Sc2SnSe4 (C2/m) | r2SCAN+rVV10 shifted to the HSE06 gap | static refractive index n(0) 3.10 | electronic contribution to the dielectric constant 9.62 | index of refraction n for 589 nm light 3.72 | Δn(λ → ∞) 0.190 | birefringence at 589 nm 0.314 | direct absorption onset at α = 1 μm⁻¹ 1.41 eV
Ba4Mn2O7 (Cmce) | HSE06 | calculated energy band gap 3.2 eV
Ba3CaIrO6 (R-3c, #167) | r²SCAN | occupation n_5p per Ba atom 5.8 | centre of gravity of the occupied Ba 5p states with respect to the top of the valence band -12.18 eV | occupation n_5d per Ir atom 6.7 | centre of gravity of the occupied Ir 5d states with respect to the top of the valence band -3.42 eV | occupation n_2p per O atom 5.1 | centre of gravity of the occupied O 2p states with respect to the top of the valence band -3.17 eV
BaCaLa2Pt (P4/mmm, #123) | r²SCAN | L* 79 | a* value 1 | yellowness (b*) 3 | CIELAB chroma 3
SrYS2 (R-3m, #166) | r²SCAN | Sr 4d projected DOS at the Fermi level (states/eV per Sr atom) 0.34 | Y 4d projected DOS at the Fermi level (states/eV per Y atom) 0.86 | S 3p projected DOS at the Fermi level (states/eV per S atom) 0.058
C8H12FeK2N12 (R-3) | r2SCAN+rVV10 | minimum N–H interatomic distance 1.01 angstrom | minimum C–N interatomic distance 1.17 angstrom | minimum Fe–C interatomic distance 1.89 angstrom | minimum K–N interatomic distance 2.78 angstrom
Mn2PdO6 (C2/m, #12) | r2SCAN+U+rVV10 | CBM effective mass 1.80 m0
ErV2Ga4 (I4/mmm, #139) | r²SCAN | occupation n_5d per Er atom 2.3 | Er 5d-band center vs. EF (occupied states) -2.79 eV | occupation n_3d per V atom 3.9 | V 3d-band center vs. EF (occupied states) -1.60 eV | occupation n_4s per Ga atom 1.0 | Ga 4s-band center vs. EF (occupied states) -7.11 eV